Simulation summary

- orthorhombic BaO6Ta2 in No. 55: PBEsol low-frequency dielectric constant 38.0; vs expt.: BaO6Ta2 (phase not stated): static permittivity = 22 (film, sputtered)
- CaCdC2O6 in R-3: PBEsol low-frequency dielectric constant 9.3
- rhombohedral ordered Mg0.2Zn0.8O in No. 160: PBE (remark: doubtful) low-frequency dielectric constant 9.6
- monoclinic Ge2Li8O7S in No. 6: PBE low-frequency dielectric constant 9.9
- ScGa3Al2N6 in Cm: PBEsol low-frequency dielectric constant 10.6
- trigonal ordered Mg0.75Cd0.25O in No. 156: PBEsol (remark: doubtful) low-frequency dielectric constant 7.1
- orthorhombic O3SiZn in No. 72: PBEsol low-frequency dielectric constant 5.6
- cubic O3SnSr: PBE (remark: doubtful) low-frequency dielectric constant 90.6; vs expt.: O3SnSr (Pnma): static permittivity = 12 (ceramic)
- cubic ordered Mg0.5Zn0.5Sc2N2F2 in No. 216: PBE low-frequency dielectric constant 13.5
- tetragonal ordered Ta0.5Nb0.5PO5 in No. 99: PBE low-frequency dielectric constant 11.5
- Cu4OS in P-43m: PBEsol (remark: doubtful) low-frequency dielectric constant 10.8
- orthorhombic InN3ScY in No. 44: PBE low-frequency dielectric constant 62.5
- rhombohedral GaLaO3: PBE low-frequency dielectric constant 43.2; vs expt.: GaLaO3 (orthorhombic perovskite, Pnma): static permittivity = 26
- cubic CsF3Mg in No. 221: PBEsol low-frequency dielectric constant 7.4
- monoclinic ordered Cd0.5Mg0.25Zn0.25Se in No. 6: PBEsol (remark: doubtful) low-frequency dielectric constant 9.7
- AlGa2N3 in Cmc21: PBE low-frequency dielectric constant 10.1